DFT results

Q: What does DFT (r2SCAN) give for an In atom (neighbours O at 2.04, 2.09, 2.12, 2.14 and 2.31 Å; nearest metal Zn at 2.92 Å; 4.61 Å from the defect) at an O vacancy (charge +1; the missing O was bonded to 2 Ga and 1 Zn; nearest metals Ga at 1.7 Å, Ga at 2.2 Å, Ga at 3.1 Å, Zn at 3.3 Å and Zn at 3.4 Å) in amorphous In-Ga-Zn oxide (In:Ga:Zn = 1:1:2) (remark: not checked against measurements; a learned potential made the glass; this method's Ga and In couplings were 30 to 70% too small in two measured radicals; the isotropic part lacks core polarization; this form is never the stable one in HSE06)?
A: The isotropic hyperfine interaction with the indium-115 nucleus is 187 MHz, the ¹¹⁵In A-tensor principal value (smallest by absolute value) is 184 MHz, the ¹¹⁵In A-tensor principal value (middle by absolute value) is 185 MHz and the principal hyperfine parameter Aii of ¹¹⁵In (largest in magnitude) is 193 MHz.